formula, space group, method, largest atomic moment [μB], magnetisation [T], size of the spin polarisation at Fermi level [%], lead of parallel spins over the best other order [meV per magnetic atom]
Mn11 Si5, Amm2, DFT-r2SCAN, 3.50, 1.38, 19, -79.2
Al1 Co3 Sc2, P63/mmc, DFT-r2SCAN, 1.64, 0.49, 49, 6